| crystal | space group | system | theory | remark | formation energy ΔE$_{f}$ with the Fermi level at the center of the bandgap [eV] |
|---|---|---|---|---|---|
| wurtzite CdSe | P63mc | As on Se's site, in the growth that favours it most | r2SCAN+rVV10 with HSE06 band edges | - | 0.97 |
| YScO3 | Pnma | Zr on Sc's site, in the growth that favours it most | r2SCAN with HSE06 band edges | further charges may be stable | -1.00 |
| tetragonal InMg$_{2}$AgTe$_{4}$ | I-42m | Ag$_{\mathrm{Mg}}$ center, growth conditions most conducive to defect formation | r2SCAN+rVV10 with HSE06 band edges | further charges may be stable | 0.27 |
| monoclinic Sr$_{2}$Si$_{2}$Se$_{5}$ | P2$_{1}$/c | F$_{\mathrm{Se}}$ center, 4e site at (0.33, 0.51, 0.29), most favorable growth conditions for the defect | r2SCAN+rVV10 with HSE06 band edges | - | 1.09 |
| cubic Ga$_{5}$Bi$_{3}$O$_{12}$ | Ia-3d | Si$_{\mathrm{Ga}}$ center, 24d site (0.38, 0, 0.25), growth conditions most favorable to the defect | r2SCAN with HSE06 band edges | further charges may be stable | 0.84 |
| orthorhombic ZnCaBaP$_{2}$ | Cmc2$_{1}$ | Pr$_{\mathrm{Ca}}$ center, growth conditions most conducive to defect formation | r2SCAN+rVV10 with HSE06 band edges | - | 0.19 |
| rhombohedral LuTlTe$_{2}$ | R-3m | Te$_{\mathrm{Tl}}$ center, growth conditions most conducive to defect formation | r2SCAN+rVV10 with HSE06 band edges | - | 0.30 |
| monoclinic CdSbP | C2 | V$_{\mathrm{Sb}}$ center, growth conditions most conducive to defect formation | r2SCAN+rVV10 with HSE06 band edges | - | 1.23 |